First-principles data

Within RPBE, the S-for-Al substitution at the Σ11 (113) symmetric [1-10] tilt GB in Al3Sc (L1_2) (area per solute atom of 1.11 nm²) (remark: not checked against measurements) is found to have an E_seg at the most stable segregation site, relative to a substitutional site in bulk Al3Sc (negative if bound) of -0.86 eV.